Computed values

amorphous InGaZnO4 with a low mass density of 5.53 g cm⁻³, H atom (of a hydroxyl; nearest O at 0.974 and 1.80 Å; its O has Zn at 1.99 Å (which has 4 O), Zn at 2.05 Å (4 O), In at 2.50 Å (4 O)) at interstitial H (charge -1; as a hydroxyl; nearest metals Zn at 2.5 Å, Zn at 2.5 Å, In at 2.6 Å, Ga at 2.7 Å and Ga at 2.9 Å)
functional: r²SCAN
remark: such values missed their lab check, which had only other elements; a learned potential made the glass; metals trap two of the electrons, and in HSE06 such forms are almost never as stable as charge +1
quadrupole coupling C_Q of ²H: 0.262 MHz
field-gradient asymmetry η: 0.04

Si dangling bond back-bonded to three N atoms near the interface of Si3N4 on the polar faces of Al0.25Ga0.75N, 5.1 Å into the amorphous Si3N4 from interface 2, the N face, (000-1), of Al0.25Ga0.75N against Si3N4, total charge +1, reaction: Si-H + H on an anion → bare Si + H2
functional: HISS
remark: one path at one site in one model; the H2 is bound to the site; the reactants have a lower arrangement; not checked against measurements
energy of the initial state relative to the neutral dangling bond alone, H2 in the gas and a hole at the valence edge of Al0.25Ga0.75N: -3.92 eV

the gas-phase dissociative electron attachment e⁻ + AlCl3(SMe2) → AlCl2(SMe2)⁻ (as loosely held pieces) + Cl
functional: r2SCAN-D4//ωB97X-D3(BJ)
remark: not checked against measurements
thermochemical threshold energy at 0 K: 3.75 eV

ScAl7N8 (scandium aluminum nitride) (Cm), interstitial boron (B_i), an ordered alloy, with the pure elements as reservoirs
functional: HSE
remark: a lower state may be missing; not checked against measurements
formation energy with Fermi level at valence band top (charge -2): 13.74 eV
formation energy with Fermi level at valence band top (charge -3): 18.72 eV

solid Mg(C6H13N)(C5H5)2 (C6H13N has SMILES NC1CCCCC1), molecular crystal, space group P21/c, 8 formula units per primitive cell
functional: rev-vdW-DF2
remark: this method missed its lab check on differences between like compounds; the molecule's bonding changes as it leaves the crystal; this functional's sublimation energies depend on the pseudopotentials
static sublimation energy (no vibrations): 138.9 kJ/mol
sublimation enthalpy at 298 K (estimated as the static energy minus 2RT): 133.9 kJ/mol
energy to separate the crystal into unrelaxed molecules: 149.3 kJ/mol
energy change of a free molecule on relaxing from its shape in the crystal: -10.5 kJ/mol

dication [Ru(C6H5O3)(H2O)4]²⁺ in water, octahedral, doublet, ligand bound by 1 carbonyl O and 1 phenolic O; ligand, in any protonation state: maltolate
functional: ωB97M-V/SMD//B3LYP-D4 with no outer waters
intrinsic atomic orbital charge on Ru: 1.36 e
intrinsic atomic orbital charge on the maltolate ligand: -0.23 e
mean intrinsic atomic orbital charge per water ligand: 0.22 e
intrinsic atomic orbital charge on the most positive H: 0.452 e
spin population on Ru: 0.84

Os grown pseudomorphically on Au(110)
functional: RPBE
remark: the same calculation in r2SCAN+rVV10 missed its lab check on wetting; two layers have merged into one denser, buckled layer
energy per atom to add monolayer 3 from the unstrained bulk metal: 0.43 eV

monoclinic hafnium oxide (P21/c), interstitial hydrogen adjacent to a substitutional strontium impurity at the hafnium site (H_i–Sr_Hf), net spin 0 μB at charge +1 and 1 μB at charge 0
functional: HISS + one-dimensional multiphonon theory with HSE06 coupling
remark: one charge is never the lowest (negative U); the host also self-traps holes; other routes probably dominate; such values missed their lab check badly, and real capture can be far faster
direct multiphonon capture cross-section at 300 K (hole capture at charge 0): 1.9e-22 cm²

interstitial hydrogen in amorphous indium gallium oxide (In:Ga = 2:1), 180-atom sample no. 2
functional: HISS
remark: a learned potential made the glass; not checked against measurements
transition level below conduction band (+1/-1, between each charge's most stable site, counting only the hydride at -1): -0.70 eV
transition level below conduction band (+1/-1, between each charge's most stable site): -0.55 eV

W substituting for Ni at the Σ3 (112)[1-10] symmetric tilt grain boundary in CsCl-type NiAl, 1.24 solute atoms per nm²
functional: r2SCAN + Landauer transport
remark: this method missed its lab check on pure metals' clean boundaries; may not be converged
specific resistance added to the clean boundary's: 0.328 fΩ m²
specific resistance: 0.619 fΩ m²
mean electron reflection probability: 39.3 %
Landauer conductance per area: 0.6350 ×10¹⁵ S/m²

amorphous In-Ga-Zn oxide (In:Ga:Zn = 1:2:1), O atom (bonded to 1 In and 2 Ga; 3.94 Å from the defect) at an O vacancy holding two H (charge +2; as one H on metal and a hydroxyl; the missing O was bonded to 1 Ga and 3 Zn; nearest metals Zn at 1.8 Å, Zn at 1.9 Å, Zn at 2.1 Å, Ga at 2.4 Å and In at 3.4 Å)
functional: r²SCAN
remark: not checked against measurements; a learned potential made the glass; without the cell's charged background, about 0.2 eV higher per unit of positive charge; with the core hole its sign may differ
initial-state O 1s binding-energy shift (relative to its element's mean in the defect-free film): 0.15 eV
initial-state O 1s binding-energy shift (relative to the same atom without the defect): 0.04 eV

reaction Co(CH3C(O)CHC(CH2)O)(acac)2* → Co(acac)2* + CH3C(O)CHC(CH2)O* on Si-terminated CoSi2(111), acac: acetylacetonate
functional: harmonic transition-state theory on r2SCAN+rVV10//rev-vdW-DF2
remark: the same calculation in rev-vdW-DF2 missed its lab check on barriers; no saddle, as the path falls straight to the products
log10 of the backward rate constant in s⁻¹ (300 °C, per site at unit coverages): 7.2

bare AlN(10-10), reaction SiH4(g) → SiH3* + H* (dissociative adsorption; SiH3 goes to the Al atom and H to the N atom) at two top atoms that surface each other across a trough (bare Al and bare N), 1.23 nm² cell
functional: transition-state theory on RPBE//r2SCAN+rVV10
remark: r2SCAN+rVV10 missed its lab check on barriers
log10 of the rate of crossing the barrier in s⁻¹ (from the gas at 1 Torr, per free site, 1100 °C): 1.5
log10 of the rate of crossing the barrier in s⁻¹ (from the gas at 1 Torr, per free site, 1350 °C): 1.9
log10 of the rate of crossing the barrier in s⁻¹ (from the gas at 1 Torr, per free site, 1600 °C): 2.2

N in place of one Ta atom 0.6 Å below the N-terminated ε-TaN(10-11) surface, N relaxes off the site
functional: RPBE on rescaled rev-vdW-DF2 geometries
remark: the same calculation in rev-vdW-DF2 missed its lab check on pure metals; metastable, as the impurity lies over 1 eV lower away from the site
substitution energy (N taken from gaseous NH3 minus 3/2 H2, Ta returned to solid Ta): 2.80 eV

Si(111) with one H on each top Si atom, etch step (*Si)GeBr3 + HF(g) → *SiH + GeBr3F(g) (HF breaking the last Ge-Si back bond), 1.15 nm² cell
functional: transition-state theory on HSE06-D3(BJ)//r2SCAN+rVV10
remark: r2SCAN+rVV10 missed its lab check on barriers; a lower path may exist
log10 of the rate of crossing the barrier in s⁻¹ (from the gas at 1 Torr, per free site, 25 °C): -35.3
log10 of the rate of crossing the barrier in s⁻¹ (from the gas at 1 Torr, per free site, 250 °C): -19.0
log10 of the rate of crossing the barrier in s⁻¹ (from the gas at 1 Torr, per free site, 600 °C): -10.1
log10 of the rate constant of crossing the barrier in s⁻¹ (from the adsorbed state, 25 °C): -29.7
log10 of the rate constant of crossing the barrier in s⁻¹ (from the adsorbed state, 250 °C): -12.0

product complex for the gas-phase ligand-exchange reaction AlF3 + SiCl4 → AlClF2 + SiCl3F, singlet
functional: r2SCAN-D4//ωB97X-D3(BJ)
remark: not checked against measurements
enthalpy at 298 K relative to the separated reactants: -84.3 kJ/mol